Task: estimate the HSE06 result for InGaPBi (P3m1).
Answer: calculated energy band gap 0.00 eV